First-principles data

Calculations on 2H-aluminium phosphide with SCAN yield a formation energy per atom of -0.75 eV atom⁻¹. When AlP (F-43m) is measured, the formation enthalpy is -39.3 kcal/mol (298 K).
Calculations on BaCaTi2O6 in Fm-3m (+0.75% biaxial strain in the (111) plane) with r²SCAN (remark: doubtful: the result may have an error that comes from the set-up or the analysis) yield a m_e* of 0.63 m₀.
With PBE, we obtain for orthorhombic LaLuAl2O6 in No. 44 an average volume per atom of 10.7 Å³/atom.
Calculations on cubic SrZrO3 in Pm-3m with SevenNet-0 (machine-learned potential) yield a longitudinal sound velocity v_l (polycrystalline) of 7.322 km/s, a polycrystalline shear wave velocity of 4.113 km/s and a Debye temperature derived from elastic moduli of 555.1 K.